SevenNet-l3i5 (machine-learned potential) gives an Al_C center in Y2CN2O2 (space group P63/mmc) (site fraction 1/6) a substitution energy of 2.9 eV.
HSE06 gives HfH2Se2 (space group C2/m) a lattice constant a of 6.534 Å, a lattice constant b of 3.774 Å, a lattice constant c of 10.26 Å, a density of 4.445 g/cm³, a mean distance to the nearest neighbour of 1.905 Å and a β of the conventional cell of 88.51 °.
r2SCAN predicts that YZnSbO (space group P4/nmm) has a lattice constant a of 4.070 Å, a lattice constant c of 9.435 Å, a density of 6.205 g/cm³, a mean distance to the nearest neighbour of 2.489 Å and a shortest distance between two atoms of 2.278 Å.
BLYP gives the (100) facet of NaMg2AlS4 (space group I-42m) (15.0 Å thick) an electron affinity of 3.6 eV.
vdW-DF-cx gives a sheet of HfMoSn3Se10 (space group Cm) (1 layer) (remark: doubtful) a work function of 5.5 eV.
PBEsol gives a Vac_Pb^× center (site 2 of 4) in Pb8SSe7 (space group Pmmm) (32-atom cell, chemical potentials of the pure elements) (remark: doubtful) a formation energy of 2.0 eV.
r2SCAN+SOC predicts that Y2PdGa (space group P4/mmm) has a density of states within about 0.4 eV of the Fermi level of 0.544 states/eV per atom.
r2SCAN+D3(BJ) gives Bi substituting for Te (site 5 of 5) in Zr4SnSe5Te5 (space group P3m1) (1 in 15) a density of states within about 0.4 eV of the Fermi level of 0.263 states/eV per atom.
rev-vdW-DF2 gives the (101) facet of Rh5Cu (space group P4/mmm) (10.4 Å thick) a work function of 5.0 eV.
MACE-MPA-0 (machine-learned potential) gives a Sn_Ge center (6-fold site) in BaGe7P12 (space group R-3) (site fraction 1/14) a substitution energy of -0.2 eV.
r2SCAN predicts that the (010) facet of ZrTiMo2C4 (space group C2/m) (7.7 Å thick) has a computed band gap of 0.0 eV.
r2SCAN gives a Sn_Pt^× center (11-fold site) in Pt5AlSn (space group P4/mmm) (simulation box of 28 atoms) a mean outward shift of the defect site's first shell of neighbours of 0.003 Å and a largest shift of a host atom of 0.325 Å.
HSE06+D3(BJ) predicts that a Sb_Zn center (site 1 of 2) in Sn3ZnO4 (space group Amm2) (site fraction 1/4) (remark: doubtful: it includes the strain energy of another functional's geometry) has a substitution energy of 0.4 eV.
HISS gives MgZn5Se4Te2 (space group P31m) a computed band gap of 2.6 eV.
PBEsol predicts that Ca2CdO3 (space group Immm) has an electron effective mass of 0.34 m_e.
HSE06 gives the (001) facet of Co4GaSe8 (space group F-43m) (5.0 Å thick) a computed band gap of 0.0 eV.